{"formula": "Si: silicon with 1 B and 3 O added, and 1 Si removed, in charge state −1, structure cee8ff", "xc": "PBEsol", "relative energy (starting structure = 0) [eV]": -0.88}